| compound | symmetry | case | functional | remark | result |
|---|---|---|---|---|---|
| Si4O5N2 (amorphous) | - | reaction Si-N + HBr → Si-Br + H-N of one molecule with one Si-N bond, one 1.75 Å Si-N bond singled out for a low TS, attacked Si center bearing 2 O and 2 N, outgoing N attached to 3 Si with its other bonds 115° and 129° from the one that breaks | r²SCAN on r²SCAN+rVV10 geometries | the same calculation in r2SCAN+rVV10 missed its lab check on reaction energies; a learned potential made the glass; the attacked bond doesn't fully break | reaction energy relative to the gas-phase molecule and the pristine glass (negative = exothermic) 0.11 eV |
| 2-atom In cluster on the bare GaAs(110) surface | - | lowest-energy structure found, unreacted with the surface | rev-vdW-DF2 | the same calculation in r2SCAN+rVV10 missed its lab check; the flat form isn't level | Eb/n relative to isolated adatoms (positive = attractive) 0.15 eV; ΔE for detaching one adatom to infinite separation on the surface 0.31 eV; per-atom atomization energy of the supported cluster, to free atoms and the bare surface 2.07 eV |
| pristine Si(001)(2×1) | - | band of the antisymmetric deformation of CH3 bonded to Ge (2 modes per cell) at the reacting site after the step GeH3CH3(g) → GeH2CH3* + H* (at the two atoms of one dimer (bare Si and bare Si)), 2.4 nm² supercell | rev-vdW-DF2 | not checked against measurements; the product may have lower forms | IR intensity per cell from the dynamic dipole normal to the surface 4.0 km/mol |
| initially clean Ag(111) after adsorption of 13.9 F atoms per nm² | - | surface unit cell of 0.86 nm² | r²SCAN+rVV10 | a rebuilt layer, which a real surface needn't reach | mean atoms-in-molecules (AIM) charge by Bader partitioning for added F with Ag coordination number 4 -0.73 e; mean F-Ag bond length for added F bonded to 4 Ag 2.386 Å |
| CH3O adsorbed on Mo(110) precovered with 1.8 CH2CHCHCH2 per nm² | - | 1.12 nm² cell | optB88-vdW//rev-vdW-DF2 | the same calculation in rev-vdW-DF2 missed its lab check on clean surfaces; the layer has a lower arrangement that the search missed | formation energy E_f with respect to gaseous CH4, H2O and H2 -0.53 eV; coverage-induced change in adsorption energy from the clean surface (positive if weaker) 0.10 eV |
| amorphous oxide of Ga and Zn in the atomic ratio 5:1 | - | Ga atom (bonded to 5 O; to 4 O without the defect; 3.32 Å from the defect) at interstitial H (charge -1; as a hydroxyl; nearest metals Ga at 2.2 Å, Zn at 2.5 Å, Ga at 2.5 Å, Ga at 2.7 Å and Ga at 3.1 Å) | r2SCAN | such values missed their lab check; a learned potential made the glass; metals trap two of the electrons; includes a lasting rearrangement of the glass | quadrupole interaction constant C_Q of the ⁷¹Ga nucleus 9.8 MHz; asymmetry parameter η of the electric field gradient tensor 0.44 |
| product complex of the vapor-phase ligand redistribution RhCl3 + BBr3 → RhBrCl2 + BBr2Cl | - | spin-zero state | ωB97X-D3(BJ) | - | B-Cl bond distance (bond that forms during the reaction) 1.75 Å; MBO(B–Cl) for the bond formed during the reaction 1.31 |
| B4 zinc monoxide | - | copper-indium pair (CuZn–InZn), charge +1, spin 1/2, about C1 symmetry, nucleus: Zn with 4 O at 1.94 to 2.00 Å, 3.34 Å from the atom with the most spin | PBEsol on HSE06 geometries | - | Voronoi atomic spin population ρ 0.001 electrons |
| bare (110) surface of NiAl | - | ordered monolayer of the carboxylic acid C3H6O2 (R-COOH → RCOO* + ½ H2, R = ethyl), packing density 4.33 molecules/nm², 1 per supercell | BEEF-vdW on rev-vdW-DF2 geometries | this kind of calculation missed its lab check; such changes were mostly too negative | work function shift ΔΦ on coating -1.83 eV |
| Cl loss from adsorbed RhCl(CO)2 to give Rh(CO)2* and Cl* on the Al/Rh termination of RhAl(110) after preadsorption of 11.9 H atoms nm⁻² | - | 1.01 nm² surface supercell | harmonic transition-state theory on RPBE//rev-vdW-DF2 | the barrier may be too high, as the path starts above the reactants' lowest state; the saddle has no imaginary mode on a rigid slab; may be too fast, as any rise to the separated fragments isn't counted | log10(k1/s⁻¹), forward step, T = 200 °C 8.0; log10(k1/s⁻¹), forward step, T = 300 °C 8.9; log10(k1/s⁻¹), forward step, T = 400 °C 9.6; log10 of the probability of reaction per impinging gas molecule at 300 °C, provided the layer does not block it 0.0 |
| tantalum(III) nitride | P-6m2, No. 187 | freestanding 1.3-nm-thick (0001)-oriented thin film, 9-atomic-layer slab, Ta termination on both surfaces, ordered F overlayer adsorbed on the upper one at a coverage of 6.7 atoms/nm², 300 K, current ∥ [1-100] | RPBE on rescaled r²SCAN geometries | not checked against measurements; a slightly lower magnetic state may exist | width-normalized ballistic conductance at ΔEF = -0.2 eV 6.86 G₀/nm; width-normalized ballistic conductance at ΔEF = -0.1 eV 6.03 G₀/nm; width-normalized ballistic conductance at ΔEF = +0.1 eV 4.52 G₀/nm; width-normalized ballistic conductance at ΔEF = +0.2 eV 3.58 G₀/nm |
| (Ga, V) co-doped rutile TiO2 with 1 Ga and 1 V on Ti sites in 16 formula units | - | energetically most favorable arrangement found, stress-free monoclinic cell (Cm), referred to ideal rutile axes with a ≤ b | PBEsol on r²SCAN+rVV10 geometries | not checked against measurements | average a-axis dynamical effective charge of gallium 3.97 e; average Born dynamical charge of Ga along b 3.97 e; average dynamical effective charge of gallium in the c direction 4.23 e; average a-axis dynamical effective charge of oxygen -2.96 e; average Born dynamical charge of O along b -2.96 e; average dynamical effective charge of oxygen in the c direction -3.56 e |
| gaseous AlH(AsH3) | - | name: (arsine)hydridoaluminium | r²SCAN-D4//ωB97X-D3(BJ) | not checked against measurements; the neutral has a lower form; this method's vertical and adiabatic electronic energies are in an impossible order, so at least one is poor | adiabatic electron affinity (AEA) for forming the rearranged anion 2.46 eV |
| 4H-carborundum | P63mc, No. 186 | aluminum-chlorine pair (AlSi–ClC), 4H polytype, charge +1, spin 1/2, on the hexagonal site of C and the hexagonal site of Si, about Cs symmetry, nucleus: Al with 3 C at 1.91 Å and 1 Cl at 2.30 Å, part of the defect, 3.88 Å from the atom with the most spin | PBEsol on HSE06 geometries | the isotropic part lacks core polarization | isotropic hyperfine parameter a for ²⁷Al 1.51 MHz; ²⁷Al dipolar hyperfine coupling b (A∥ = a_iso + 2b) 0.10 MHz |
| C_O-H complex near the a-HfO2/a-InGa3Zn2O8 interface | - | distance from interface 1 into the amorphous HfO2: 0.1 Å | r2SCAN | one site in one model; includes a wider rearrangement of the stack; not checked against measurements | energy released on binding a free H atom, with the defect in charge state 0 both before and after 3.00 eV |
| initially bare Al(100), after adsorbing 6.3 Br per nm² | - | 1.27 nm² cell | r²SCAN+rVV10 | a rebuilt layer, which a real surface needn't reach; from a provisional projection | mean Br-Al ICOHP for added Br bonded to 2 Al -3.58 eV; ⟨ICOBI⟩(Br–Al), added Br, CN_Al = 2 0.51 |
| fluorinated (-111) facet of m-HfO2 carrying 18.3 F per nm² | - | one impact of a neutral 50 eV Kr atom, normal-incidence trajectory, lateral offset 1.14 Å from F (1.0 Å above top) and 1.30 Å from Hf (0.5 Å below top), T = 0 K, evaluated when the force on the projectile is greatest | r²SCAN molecular dynamics | one trajectory, not a mean | F_net on the projectile 36.4 eV/Å; separation between the projectile and its nearest Hf neighbour 1.86 Å; depth of the projectile relative to the highest host atom (positive below, negative above) -0.54 Å; projectile kinetic energy Ek 17.02 eV |
| uncovered (111) face of CoSi2 with a terminal silicon–cobalt–silicon trilayer | - | surface Co atom (bonded to 6 Si, and to O and W of the adsorbate; 0.5 Å below the adsorbate-free surface's top heavy atom) beside reacted WOCl4 (split into Cl2OW (on Co and Si), Cl (on Si) and Cl (on Co and Si)), surface coverage 0.91 nm⁻² | r²SCAN ΔSCF on r²SCAN+rVV10 geometries | its lab check passed, but had no case like this; its calibration, in a metal, may not carry over; other products may be lower | EB(Co 2p3/2) (EF = 0, calibrated to one experimental line) 778.34 eV |
| HfZrO4 | P21 | interstitial Pt, an ordered alloy | G0W0@r²SCAN + r²SCAN relaxation energies | a lower state may be missing; spin-orbit coupling matters here, and is left out; less sure for a partly filled d or f shell; the host's gap may be too narrow; not converged with the cell's size; not checked against measurements | (+2/0) level relative to the valence band maximum 2.92 eV |
| the reaction CH3CH2CH* → CH3CH2C* + H* on Si-terminated HfSi(210) (axes b < c < a) | - | - | r²SCAN+rVV10//rev-vdW-DF2 | not checked against measurements | reaction energy for separately adsorbed reactants and products 0.43 eV |
| Co(tmeda)Cl2 adsorbed on Co/Si-terminated CoSi(100) precovered with 5.1 CH3 per nm² | - | 1.56 nm² cell, tmeda: tetramethylethylenediamine | optB88-vdW//rev-vdW-DF2 | the same calculation in rev-vdW-DF2 missed its lab check on clean surfaces | adsorption energy E_ads (negative = bound) -2.17 eV; coverage-induced change in adsorption energy from the clean surface (positive if weaker) 1.48 eV |
| alpha-aluminum(III) oxide | R-3c, No. 167 | carbon-vacancy pair (CAl–VAl), charge +3, C3 symmetry, local vibrational mode: the highest of 2, 2-fold degenerate | HSE06 at r²SCAN's lattice | its lab check passed, but had no case like this; the ground state's spin is unsure | harmonic frequency 1511 1/cm |
| bixbyite In2O3 | Ia-3 | Ir on In's site, charge +3, spin 3/2, on the In site with 6 O at a mean 2.18 Å, about S6 symmetry, nucleus: In with 6 O at 2.12 to 2.29 Å, 6.11 Å from the atom with the most spin, mean of 6 alike | r²SCAN on HSE06 geometries | - | CQ(¹¹⁵In) 175 MHz; Voronoi atomic spin population ρ 0.000 electrons |
| RP Ca5Sn4O13 | - | Cmc21 symmetry, no applied stress, a ≤ b in the frame of the ideal RP cell | LDA | the same calculation in r2SCAN+rVV10 missed its lab check | polar soft-mode frequency ωSM along a 189 1/cm; soft-mode frequency (E ∥ b) 189 1/cm; soft-mode frequency (E ∥ c) 106 1/cm; proportion of the ionic dielectric response along a arising from the soft phonon 0.14; relative contribution of the soft mode to the lattice dielectric constant along b 0.14; c-axis soft-mode contribution normalized to the c-axis ionic dielectric constant 0.20 |
| nickel monogermanide | Pnma, No. 62 | structure type MnP, b < a < c, shear plane (101), shear direction [010], all other σij = 0 | r2SCAN | the structure may change to another form before the highest stress | length of the most stretched Ni–Ni bond at 11.4% shear strain 3.276 Å; length of the most stretched Ni–Ni bond at 12.2% shear strain 3.353 Å; length of the most stretched Ni–Ni bond at 14% shear strain 3.452 Å; length of the most stretched Ni–Ni bond at 17.5% shear strain 3.599 Å; length of the most stretched Ni–Ni bond at 19.9% shear strain 3.689 Å; length of the most stretched Ni–Ni bond at 20.6% shear strain 3.715 Å |
| rutile SnO2 | P42/mnm | N migration by the interstitial mechanism, path: the lowest for long-range travel along one line, charge +1 | HSE06 | a change of spin could lower the barrier; a rival form or path lies close; the supercell may bias an open shell's anisotropy; not checked against measurements | slope of migration energy vs. tensile biaxial strain in the (001) plane 3 meV/%; min. dE_m/dε over orientations (uniaxial stress ∥ [100], tensile ε > 0) -12 meV/%; max. dE_m/dε over orientations (uniaxial stress ∥ [100], tensile ε > 0) 14 meV/% |
| F diffusion away from the bulk at the Al-terminated Al3Ti(110) surface | - | 4 F adatoms per cell (5.7 nm⁻²), the most weakly bound one resurfacing from its preferred site at most 2.15 Å deep to its preferred surface site while the rest remain adsorbed | RPBE on rescaled rev-vdW-DF2 geometries | not checked against measurements; a lower route may have been missed | ZPE-uncorrected overall barrier 1.15 eV |
| Si/Ti-terminated (0001) face of Ti5Si3 with one germanium atom substituted at a top-layer silicon site | - | - | r²SCAN+rVV10 on rescaled rev-vdW-DF2 geometries | the same calculation in rev-vdW-DF2 missed its lab check on pure metals; the slab may have a lower magnetic state | E_sub (Ge replacing Si, solid Ge and Si as references) -0.23 eV |
| amorphous Ga-Zn oxide (Ga:Zn = 2:1) | - | O atom (bonded to 1 Ga and 2 Zn; 3.15 Å from the defect) at interstitial H (charge -1; as H on metal; nearest metals Zn at 1.6 Å, Ga at 1.9 Å, Ga at 2.9 Å, Ga at 2.9 Å and Ga at 3.0 Å) | LAK on r²SCAN geometries | such values missed their lab check; a learned potential made the glass; usually not the lowest form at this charge | ¹⁷O QCC (C_Q) 4.43 MHz |
| self-supported h-BN sheet one atomic layer thick | - | one impact of a neutral 25 eV Ne atom, incidence normal to the surface, impact site 0.1 Å from the uppermost B atom, passing 0.10 Å from B sitting at the top and 1.38 Å from N sitting at the top, target at 0 K, depths relative to the host's topmost atom, positive down | r²SCAN molecular dynamics | one trajectory, not a mean | projectile KE after 49.7 fs 1.76 eV |
| rutile titanium(IV) oxide | - | oxygen vacancy (VO), spin state with total moment 0 μB for defect charge +2 and 1 μB for defect charge +1 | HSE06 | depends on the cell's size; the host also self-traps holes; such values missed their lab check | free-to-bound emission linewidth at 0 K (hole capture in charge state +1) 0.52 eV |
| low-cristobalite SiO2 (101) facet terminated by single silanols at 4.9/nm² | - | Si atom (in C3H9O5Si; bonded to 3 O, and to O of the surface) of the adsorbed product of the step O-SiMe(OMe)2* + O3 → O-Si(OMe)2(OOOMe)* (earlier: SiMe(OMe)3 binds at O-H and loses OMe as MeOH), surface coverage 0.61 nm⁻² | PBEsol ΔSCF on r²SCAN+rVV10 geometries | its lab check passed, but had no case like this; the product may have lower forms | Si 2p3/2 binding energy (referenced to the vacuum level of the adsorbate-free surface, calibrated to one measured line) 108.35 eV; XPS chemical shift of Si 2p3/2 from the substrate component -0.05 eV |